With PET-OMat-S (machine-learned potential), we obtain for MnFe2Al3 (space group P4/mmm, no. 123) an elastic constant C44 of 130.2 GPa, a Poisson's ratio (Hill average) of 0.277, a longitudinal speed of sound in a polycrystal of 6.849 km/s, a transverse speed of sound in a polycrystal of 3.804 km/s and an elastic Debye temperature of 548.2 K. Calculations on Ca2Pt3Cu (space group R-3m, no. 166) with PET-OMAD-S (machine-learned potential) yield an elastic constant C44 of 40.17 GPa, a Poisson's ratio (Hill average) of 0.303, a longitudinal speed of sound in a polycrystal of 4.134 km/s, a transverse speed of sound in a polycrystal of 2.198 km/s and an elastic Debye temperature of 280.8 K. Calculations on V4GaSnC2 (space group P-6m2, no. 187) with PET-OMat-S (machine-learned potential) yield an elastic constant C44 of 108.7 GPa, a Poisson's ratio (Hill average) of 0.229, a longitudinal speed of sound in a polycrystal of 6.523 km/s, a transverse speed of sound in a polycrystal of 3.868 km/s and an elastic Debye temperature of 545.3 K. Calculations on YZrIn (space group I4mm, no. 107) with MACE-MPA-0 (machine-learned potential) yield an elastic constant C44 of 56.10 GPa, a Poisson's ratio (Hill average) of 0.313, a longitudinal speed of sound in a polycrystal of 4.064 km/s, a transverse speed of sound in a polycrystal of 2.120 km/s and an elastic Debye temperature of 240.1 K. Calculations on SrGaAlSe4 (space group P4/nbm, no. 125) with PET-OMat-S (machine-learned potential) yield an elastic constant C44 of 15.36 GPa, a Poisson's ratio (Hill average) of 0.246, a longitudinal speed of sound in a polycrystal of 3.324 km/s, a transverse speed of sound in a polycrystal of 1.930 km/s and an elastic Debye temperature of 210.5 K. With SevenNet-0 (machine-learned potential), we obtain for Nb3Rh2Pt (space group P4/mmm, no. 123) an elastic constant C44 of 70.89 GPa, a Poisson's ratio (Hill average) of 0.408, a longitudinal speed of sound in a polycrystal of 4.997 km/s, a transverse speed of sound in a polycrystal of 1.971 km/s and an elastic Debye temperature of 262.4 K. With PET-OMat-S (machine-learned potential), we obtain for ordered SnS0.4Se0.4Te0.2 (space group R3m, no. 160) an elastic constant C44 of 9.62 GPa, a Poisson's ratio (Hill average) of 0.363, a longitudinal speed of sound in a polycrystal of 2.845 km/s, a transverse speed of sound in a polycrystal of 1.319 km/s and an elastic Debye temperature of 146.0 K. With EAM (force field), we obtain for Ti5Pt3 (space group P-4m2) an elastic constant C44 of 19.31 GPa, a Poisson's ratio (Hill average) of 0.399, a longitudinal speed of sound in a polycrystal of 4.394 km/s, a transverse speed of sound in a polycrystal of 1.802 km/s and an elastic Debye temperature of 237.3 K. With DFT-PBEsol, we obtain for AuCoTe2 (space group P6_3/mmc, no. 194) an elastic constant C44 of 9.10 GPa, a Poisson's ratio (Hill average) of 0.376, a longitudinal speed of sound in a polycrystal of 3.355 km/s, a transverse speed of sound in a polycrystal of 1.498 km/s and an elastic Debye temperature of 176.1 K. Calculations on K2AuH5 (space group I4mm, no. 107) with PET-OMat-S (machine-learned potential) yield an elastic constant C44 of 6.64 GPa, a Poisson's ratio (Hill average) of 0.274, a longitudinal speed of sound in a polycrystal of 2.627 km/s, a transverse speed of sound in a polycrystal of 1.467 km/s and an elastic Debye temperature of 186.0 K. Calculations on Fe2CrCSn (space group P4/mmm) with PET-OMat-S (machine-learned potential) yield an elastic constant C44 of 76.01 GPa, a Poisson's ratio (Hill average) of 0.222, a longitudinal speed of sound in a polycrystal of 5.460 km/s, a transverse speed of sound in a polycrystal of 3.265 km/s and an elastic Debye temperature of 472.7 K. With SevenNet-0 (machine-learned potential), we obtain for Co5Ni (space group P4/mmm, no. 123) an elastic constant C44 of 81.34 GPa, a Poisson's ratio (Hill average) of 0.312, a longitudinal speed of sound in a polycrystal of 5.081 km/s, a transverse speed of sound in a polycrystal of 2.655 km/s and an elastic Debye temperature of 399.5 K.